Calculated properties

crystal	space group	theory	result
RhAl5 intermetallic	Pmma, No. 51	r²SCAN	Rh 4d PDOS at EF (states/eV/Rh atom) 0.16; Al 3p PDOS at EF (states/eV/Al atom) 0.17
CaNi4Cu8	I4/mmm	r²SCAN	Ca 3d PDOS at EF (states/eV/Ca atom) 0.14; Ni 3d PDOS at EF (states/eV/Ni atom) 0.93; Cu 3d PDOS at EF (states/eV/Cu atom) 0.13
LaOsGeSi	P21/m	r²SCAN	La 5d PDOS at EF (states/eV/La atom) 0.42; La 4f PDOS at EF (states/eV/La atom) 0.085; Os 5d PDOS at EF (states/eV/Os atom) 0.42; Ge 4s PDOS at EF (states/eV/Ge atom) 0.047; Ge 4p PDOS at EF (states/eV/Ge atom) 0.22; Si 3p PDOS at EF (states/eV/Si atom) 0.16
GaHf3CN	P-3m1, No. 164	r²SCAN	Hf 5d PDOS at EF (states/eV/Hf atom) 0.46; Ga 4s PDOS at EF (states/eV/Ga atom) 0.018; Ga 4p PDOS at EF (states/eV/Ga atom) 0.16; C 2p PDOS at EF (states/eV/C atom) 0.041; N 2p PDOS at EF (states/eV/N atom) 0.11
MnPdCu2 intermetallic	P4/mmm, No. 123	r²SCAN	Mn 3d PDOS at EF (states/eV/Mn atom) 0.13; Pd 4d PDOS at EF (states/eV/Pd atom) 0.072; Cu 3d PDOS at EF (states/eV/Cu atom) 0.061
Y2IrGa3 intermetallic	P6_3/mmc, No. 194	r²SCAN	Y 4d PDOS at EF (states/eV/Y atom) 0.36; Ir 5d PDOS at EF (states/eV/Ir atom) 0.23; Ga 4s PDOS at EF (states/eV/Ga atom) 0.015; Ga 4p PDOS at EF (states/eV/Ga atom) 0.10
cobalt rhodium selenide Co8RhSe8	Fm-3m, No. 225	r²SCAN	Co 3d PDOS at EF (states/eV/Co atom) 0.69; Rh 4d PDOS at EF (states/eV/Rh atom) 0.14; Se 4p PDOS at EF (states/eV/Se atom) 0.17
La2MgBi5	Cmmm	r²SCAN+rVV10	La 5d PDOS at EF (states/eV/La atom) 0.37; La 4f PDOS at EF (states/eV/La atom) 0.16; Bi 6s PDOS at EF (states/eV/Bi atom) 0.024; Bi 6p PDOS at EF (states/eV/Bi atom) 0.48
Ti3C2	Fddd	r²SCAN	Ti 3d PDOS at EF (states/eV/Ti atom) 0.49; C 2p PDOS at EF (states/eV/C atom) 0.047
NbV2In intermetallic	P4/mmm, No. 123	r²SCAN	Nb 4d PDOS at EF (states/eV/Nb atom) 0.51; V 3d PDOS at EF (states/eV/V atom) 0.49; In 5s PDOS at EF (states/eV/In atom) 0.031; In 5p PDOS at EF (states/eV/In atom) 0.13
scandium zirconium nitride Sc2ZrN3	P-3m1, No. 164	r²SCAN	Sc 3d PDOS at EF (states/eV/Sc atom) 0.17; Zr 4d PDOS at EF (states/eV/Zr atom) 0.42; N 2p PDOS at EF (states/eV/N atom) 0.064
LaPd2Ag	R-3m	r²SCAN	La 5d PDOS at EF (states/eV/La atom) 0.72; La 4f PDOS at EF (states/eV/La atom) 0.045; Pd 4d PDOS at EF (states/eV/Pd atom) 0.13; Ag 4d PDOS at EF (states/eV/Ag atom) 0.070